Computed values

Q: What does PET-OMat-S (machine-learned potential) give for MnCo2Ge (Fm-3m) (at 10 GPa) (remark: without LO-TO splitting)?
A: The highest phonon wavenumber at q = 0 (without LO–TO splitting) is 288 cm⁻¹.

Task: estimate the r2SCAN result for MgCdPbZnSe4 (No. 82) (+2% uniaxial strain along [110], other dimensions held) (remark: without LO-TO splitting).
Answer: highest phonon wavenumber at q = 0 (without LO–TO splitting) 259 cm⁻¹